Calculated properties

Task: estimate the scalar-relativistic CCSD(T) result for the nickel–rubidium neutral-atom pair in isolation (lowest electronic state found, relative to the separate atoms) (remark: not checked against measurements).
Answer: interaction energy (0.8 Å apart) 300.9 eV, interaction energy (0.9 Å apart) 174.6 eV, interaction energy (1 Å apart) 105.1 eV, interaction energy (1.1 Å apart) 64.84 eV, interaction energy (1.2 Å apart) 40.38 eV and interaction energy (1.3 Å apart) 25.04 eV